First-principles data

Q: What does DFT-HSE06 give for CrVF6 (R-3)?
A: The calculated electronic band gap is 3.66 eV.

Q: What does DFT-PBE give for a (0001) slab of Ag2Li (P-3m1) (6.8 Å film)?
A: The calculated electronic band gap is 0.00 eV.

Q: What does WC give for Ge2Bi2Se5 (Cm)?
A: The calculated electronic band gap is 0.26 eV.

Task: estimate the DFT (LDA) result for MnLiAs (P4/nmm) (remark: not the ground state).
Answer: calculated electronic band gap 0.00 eV

Q: What does HSE06@PBE give for a (1 0 0) slab of orthorhombic zinc silicon nitride (Pna21) (13.2 Å film)?
A: The calculated electronic band gap is 3.40 eV.

Q: What does PBE+rVV10L give for a (1 0 0) slab of t-hafnium(IV) oxide (5.4 Å film)?
A: The calculated electronic band gap is 2.44 eV.
In experiments on bulk HfO2 (phase not stated), the band gap is 5.68 eV.

Q: What does GW (G₀W₀@PBE) give for MoW3S4Te2Se2 (Pm)?
A: The calculated electronic band gap is 1.12 eV.

Q: What does PBE+D3(BJ) give for a 2D sheet of ordered In0.5Ga0.5Se (R3m) (3 layers)?
A: The calculated electronic band gap is 0.78 eV.